First-principles data

LaCaNiCu (space group #38); PBEsol (remark: without LO-TO splitting); highest zone-center phonon frequency 186 cm⁻¹
LiSr<sub>2</sub>O<sub>6</sub>I (space group #148); r²SCAN+D4 (remark: without LO-TO splitting); highest zone-center phonon frequency 741 cm⁻¹
Sr<sub>2</sub>Ge (space group #225); AM05 (remark: without LO-TO splitting); highest zone-center phonon frequency 122 cm⁻¹
IrPt (space group #51); r2SCAN (remark: without LO-TO splitting); highest zone-center phonon frequency 186 cm⁻¹
RhPdCuAl (space group #216); PET-OMAD-S (machine-learned potential) (remark: without LO-TO splitting); highest zone-center phonon frequency 286 cm⁻¹
TiCoGe (space group #189), -3.6% uniaxial deformation along [11-20], cell otherwise fixed; r2SCAN (remark: without LO-TO splitting); highest zone-center phonon frequency 342 cm⁻¹
Sc2HfN (space group Immm), +2.4% biaxial strain in the (001) plane, other dimensions held; PBEsol (remark: without LO-TO splitting); highest zone-center phonon frequency 491 cm⁻¹
TaNbFe (space group #74); SG4 (remark: without LO-TO splitting); highest zone-center phonon frequency 354 cm⁻¹
HfPtPd<sub>2</sub> (space group #123); SevenNet-0 (machine-learned potential) (remark: without LO-TO splitting); highest zone-center phonon frequency 160 cm⁻¹
Zn<sub>3</sub>Ag (space group #65); r2SCAN (remark: without LO-TO splitting); highest zone-center phonon frequency 198 cm⁻¹
SnWMoS6 (space group Cm), +2% uniaxial strain along [010]; r²SCAN+D3(BJ) (remark: without LO-TO splitting); highest zone-center phonon frequency 426 cm⁻¹
LaPdMnGe<sub>2</sub> (space group #119); r2SCAN (remark: without LO-TO splitting); highest zone-center phonon frequency 224 cm⁻¹
Mg3RhGa2 (space group Immm); MACE-MPA-0 (machine-learned potential) (remark: doubtful: it relaxed to a cell whose proportions differ from the given one's by over 8%; without LO-TO splitting); highest zone-center phonon frequency 271 cm⁻¹
Ti2PtN (space group R-3m); r2SCAN (remark: without LO-TO splitting); highest zone-center phonon frequency 600 cm⁻¹
SbB<sub>3</sub>As<sub>4</sub> (space group #115); BEEF-vdW (remark: without LO-TO splitting); highest zone-center phonon frequency 702 cm⁻¹
TaZr<sub>3</sub>C<sub>2</sub>N<sub>2</sub> (space group #65); PBEsol (remark: without LO-TO splitting); highest zone-center phonon frequency 643 cm⁻¹
Ti<sub>2</sub>Co<sub>2</sub>Cu (space group #71), with the lattice vectors of Ti<sub>2</sub>Co<sub>2</sub>Al; r2SCAN (remark: without LO-TO splitting); highest zone-center phonon frequency 305 cm⁻¹
YNi (space group #63); r2SCAN (remark: without LO-TO splitting); highest zone-center phonon frequency 183 cm⁻¹
WPd3 (space group I4/mmm); r2SCAN (remark: without LO-TO splitting); highest zone-center phonon frequency 227 cm⁻¹
CdY2Ag (space group P4/mmm), +2.4% biaxial strain in the (001) plane, other dimensions held; HISS (remark: without LO-TO splitting); highest zone-center phonon frequency 146 cm⁻¹
ordered In<sub>0.5</sub>Ga<sub>0.25</sub>Al<sub>0.25</sub>Sb<sub>0.75</sub>As<sub>0.25</sub> (space group #1), under biaxial strain of -1% in the (001) plane; r2SCAN (remark: without LO-TO splitting); highest zone-center phonon frequency 332 cm⁻¹
Li<sub>3</sub>UO<sub>4</sub> (space group #139), uniaxially strained by +3% along [100]; PBEsol+U (remark: doubtful; without LO-TO splitting); highest zone-center phonon frequency 607 cm⁻¹
Ti<sub>2</sub>SnAsTe<sub>2</sub> (space group #115); r²SCAN+D3(BJ) (remark: without LO-TO splitting); highest zone-center phonon frequency 264 cm⁻¹
BaYSe2F (space group P4/mmm), -1% biaxial strain in the (001) plane; r2SCAN (remark: without LO-TO splitting); highest zone-center phonon frequency 419 cm⁻¹